First-principles data

compound	symmetry	case	theory	result
SSeTi	-	atomically thin sheet	DFT-PBE	density of states within about 0.2 eV of the Fermi level 0.273 states/eV per atom
AlInS3	R-3	-	WC	formation energy -0.98 eV per atom